Simulation summary

r²SCAN+rVV10 predicts that the (20-1) surface of LaIn7Se20 (Cm) has a surface energy per unit area of 0.20 J m-2.